Task: estimate the PBEsol on HSE06 geometries result for Sc replacing Hf in HfO2 (hafnium oxide) (Pca21) (charge +1, spin 1, about C1 symmetry, nucleus: O with 2 Hf at 2.03 to 2.13 Å and 1 Sc at 2.13 Å, 2.65 Å from the atom with the most spin) (remark: a lower, rearranged state exists; the electron may be partly the host's own).
Answer: ¹⁷O hyperfine coupling (A_xx + A_yy + A_zz)/3 -4.69 MHz, anisotropic ¹⁷O hyperfine coupling constant b (A∥ = a + 2b) -7.22 MHz, nuclear quadrupole coupling constant of ¹⁷O -0.85 MHz and N↑ − N↓ in the atom's Voronoi cell 0.131 electrons

Task: estimate the PBEsol on HSE06 geometries result for Na replacing Al in α-Al2O3 (R-3c) (charge 0, spin 1, about C1 symmetry, nucleus: O with 3 Al at 1.87 to 1.96 Å and 1 Na at 2.11 Å, with the most spin, mean of 2 alike).
Answer: ¹⁷O hyperfine coupling (A_xx + A_yy + A_zz)/3 -13.7 MHz, anisotropic ¹⁷O hyperfine coupling constant b (A∥ = a + 2b) -38.1 MHz, nuclear quadrupole coupling constant of ¹⁷O -6.83 MHz and N↑ − N↓ in the atom's Voronoi cell 0.477 electrons

Q: What does hybrid DFT (HSE06) give for Ge on Zr's site next to Sr on Zr's site in monoclinic ZrO2 (P21/c) (charge -1, spin 1/2, about C1 symmetry, nucleus: O with 1 Ge at 1.85 Å, 1 O at 2.12 Å, 1 Zr at 2.17 Å and 1 Sr at 2.54 Å, 2.12 Å from the atom with the most spin) (remark: this charge is never the stable one)?
A: The ¹⁷O hyperfine coupling (A_xx + A_yy + A_zz)/3 is -66.5 MHz, the anisotropic ¹⁷O hyperfine coupling constant b (A∥ = a + 2b) is -77.8 MHz, the nuclear quadrupole coupling constant of ¹⁷O is 7.95 MHz, the EFG asymmetry parameter η is 0.49, the N↑ − N↓ in the atom's Voronoi cell is 0.479 electrons and the l = 0 projected spin population in the atom's PAW sphere is 0.011 electrons.